CsK3H4S2Se2 (P1); PBE0 (remark: doubtful: it includes the strain energy of another functional's geometry); mixing energy relative to Cs₂H₂SSe and K₂H₂SSe in the P1̄ structure: 13.38 meV per atom